Simulation summary

CoFe7 (space group #12); DFT (r2SCAN); net magnetic moment μ: 2.54 μB/atom
Sr2NpO2N2 (space group I4/mmm); DFT (r2SCAN); net magnetic moment μ: 0.00 μB/atom
V2CsS3 (space group #63); r2SCAN+rVV10; net magnetic moment μ: 0.00 μB/atom
Fe4HfB2 (space group #136); DFT (r2SCAN); net magnetic moment μ: 1.20 μB/atom
Co2LaPN (space group #63); DFT (r2SCAN); net magnetic moment μ: 0.00 μB/atom
VHfSr2O6 (space group #12); r2SCAN+U; net magnetic moment μ: 0.00 μB/atom
Zr6Co2Ag (space group Immm); DFT (r2SCAN); net magnetic moment μ: 0.00 μB/atom
CrPd2Pt (space group I-4m2); DFT (r2SCAN); net magnetic moment μ: 0.00 μB/atom
Al2FeHf (space group #62); DFT (r2SCAN); net magnetic moment μ: 0.05 μB/atom
Cr2PdCsO8 (space group #147); DFT (r2SCAN); net magnetic moment μ: 0.00 μB/atom
C22H32N2NiO10 (space group #1); r2SCAN+rVV10; net magnetic moment μ: 0.03 μB/atom
Ga2IrRuFe2Ti2 (space group #115); DFT (r2SCAN); net magnetic moment μ: 0.07 μB/atom
TlCdNpCl6 (space group P-31c); r2SCAN+rVV10; net magnetic moment μ: 0.44 μB/atom
PuO2(NO3) (space group Imm2); r2SCAN+rVV10; net magnetic moment μ: 0.00 μB/atom
EuGe2 (space group Cmmm); DFT (r2SCAN); net magnetic moment μ: 0.00 μB/atom
BiMoTi (space group #63); r2SCAN+rVV10; net magnetic moment μ: 0.07 μB/atom